* B2 ScAu, dilute Nb dopant: r2SCAN (remark: it replaces Sc; with a chemical potential of -0.8 eV for the replaced atom) enthalpy of solution from the pure element 0.91 eV